First-principles data

| Crystal | Case | Functional | Remark | XPS chemical shift of Ga 2p3/2 from the substrate component [eV] |
|---|---|---|---|---|
| am-InGaZnO₄ with a surface OH concentration of 6.9 per nm² | surface Ga atom (bonded to 4 O, and to O of the adsorbate; 2.6 Å below the adsorbate-free surface's top heavy atom) beside intact adsorbed H2O, adsorbed at a surface density of 0.86 × 10¹⁴ per cm² | HSE06 ΔSCF on r2SCAN+rVV10 geometries | its lab check passed, but had no case like this; one small patch, and a learned potential made the glass; the surface is metastable, as it has a lower form | 0.55 |